DFT results

| compound | symmetry | case | method | remark | P$_{min}$ (q = 0), lowest principal value of the elastic dipole tensor P$_{ij}$ (P > 0 for expansion) [eV] | intermediate eigenvalue of the elastic dipole tensor in charge state 0 (positive for lattice expansion) [eV] | largest eigenvalue of the defect force-dipole tensor at charge 0 (positive when the defect expands the lattice) [eV] |
|---|---|---|---|---|---|---|---|
| InGaZnO$_4$ (indium gallium zinc oxide) | P2/m | V$_\text{In}$–N$_\text{O}$ complex, ordered cation distribution, stable (not metastable) configuration for each charge state | DFT-r2SCAN | the supercell may bias an open shell's anisotropy; not checked against measurements | -1.7 | 4.4 | 12.6 |